Calculated properties

With MACE-MPA-0 (machine-learned potential), we obtain for NaLi4NBr2 [R-3m] a volume of 16.7 Å³ per atom.
Calculations on a neutral iron-on-sulfur antisite in RbFeS2O8 [P-3, no. 147] (36 atoms/cell) with HSE06 (remark: not the ground state) yield a calculated widest gap near the Fermi level of 3.094 eV, a calculated gap between filled and empty levels of 3.094 eV, a net spin moment of the cell of 17 μB and a largest spin moment on one atom of 4.200 μB.
As measured, bulk Te2As2Se (amorphous) has an optical gap of 1.2 eV (absorption gap extrapolated to 0 K). With HSE06+D3, we obtain for an ultrathin sheet of Te2As2Se [R-3m, no. 166] (N = 3 layers) a calculated band gap of 0.94 eV.
With HSE06+D3, we obtain for an ultrathin sheet of Pd3V2S8 [P-3m1, no. 164] (1L) an ionization potential of 7.57 eV.